1. Ni2Pd3CoFe2 (space group R3m): EAM (force field) G_VRH 51.35 GPa, Hill-averaged Young's modulus 139.1 GPa, elastic constant C11 250.3 GPa, elastic constant C12 125.0 GPa, elastic constant C13 104.9 GPa, elastic constant C33 267.4 GPa
2. Cu2HgSiS3Se (space group Cm): MACE-MPA-0 (machine-learned potential) G_VRH 22.81 GPa, Hill-averaged Young's modulus 61.30 GPa, Hill-averaged Poisson ratio 0.344, polycrystalline longitudinal elastic wave velocity v_l 4.237 km s⁻¹, transverse elastic wave velocity in the polycrystal 2.068 km s⁻¹, Θ_D (elastic) 252.1 K
3. CrScNa2O4 (space group P2/m): MACE-MPA-0 (machine-learned potential) G_VRH 71.31 GPa, Hill-averaged Young's modulus 177.0 GPa, Hill-averaged Poisson ratio 0.241, polycrystalline longitudinal elastic wave velocity v_l 7.470 km s⁻¹, transverse elastic wave velocity in the polycrystal 4.362 km s⁻¹, Θ_D (elastic) 638.8 K
4. C20H8F2Mn2O8S2 (space group P-1): r2SCAN+rVV10 G_VRH 3.92 GPa, Hill-averaged Young's modulus 10.55 GPa, Hill-averaged Poisson ratio 0.347